amorphous SiO2 with 4.1 Si-CH3 per nm², etch step (*O)2Si(CH3)2 + HF(g) → (*O)2SiF(CH3) + CH4(g) (HF replacing CH3), at the Si that starts bonded to O at 1.64, O at 1.65, C at 1.84 and C at 1.85 Å, whose 1.84 Å bond breaks, 1.45 nm² cell
functional: rev-vdW-DF2//r2SCAN+rVV10
remark: r2SCAN+rVV10 missed its lab check on barriers; may include the release of crowding strain; one patch of a glass that a learned potential made; one site of one small amorphous model
activation energy Ea with respect to the adsorbed reactant state: 1.74 eV
TS energy relative to isolated reactants: 1.35 eV
backward activation energy Ea,b (adsorbed products as reference): 3.64 eV